Simulation summary

With SOGGA, we obtain for the (010) surface of Sc6NiZn5 (space group Cmmm) (20.8 Å film) a N(E) within ~0.2 eV of E_F of 0.826 states/eV per atom.

Calculations on La2AlSi(010) (space group Amm2) (slab thickness = 6.7 Å) with r2SCAN yield a mean nearest-neighbour (NN) spacing of 2.837 angstrom, a film thickness (nucleus to nucleus) of 4.539 angstrom and a minimum atomic pair distance r_min of 2.506 angstrom.

Calculations on Sr4Sb2O(100) (space group I4mm) (slab thickness = 12.3 Å) with r2SCAN yield a work function Φ of 3.0 eV.

With r2SCAN, we obtain for VNi(100) (space group P4/nmm) (slab thickness = 8.8 Å) a computed energy gap of 0.0 eV.

Calculations on SrPdIn (space group P-62m) with HSE06 (remark: doubtful) yield a N(E) within ~0.2 eV of E_F of 0.442 states/eV per atom.

Calculations on a neutral missing hafnium atom in HfSnS4 (space group C2/m) (36-atom supercell, elemental reference states) with optB88-vdW (remark: doubtful: it includes the strain energy of another functional's geometry) yield a formation enthalpy of 7.2 eV.

Calculations on a substitutional iodine impurity at the bromine site in HPbSeBr (space group C2/m) (on 1 of 6 sublattice sites) with r2SCAN+rVV10 yield a cell length a of 11.68 angstrom, a b-axis length of 4.359 angstrom, a c of 9.115 angstrom, a doped-site bond distance d_avg, averaged over the 3 nearest neighbours of 3.113 angstrom and a relative variation of the volume per atom of 1.590 %.

With TASK, we obtain for a substitutional lead impurity at the indium site (site 2 of 2) in Zn3In2Se6 (space group R3) (on 1 of 6 sublattice sites) a total spin moment per cell of 1 μB and a largest local magnetic moment (spin contribution) of 0.154 μB.